We ran r²SCAN+rVV10 on a single Ru adatom on Ta(110) with Pd in a quarter of its top layer (remark: the added element's arrangement is assumed) and found that its adatom–Ta bond length (shortest) at the lowest-barrier diffusion transition state is 2.28 Å, its elevation above the unadsorbed surface's outermost atom at the activated state of the easiest hop is 1.67 Å, its Bader charge at the transition state of the lowest-barrier hop is -0.67 e and its size of the adatom's Hirshfeld spin moment at the activated state of the easiest hop is 0.00 Bohr magnetons.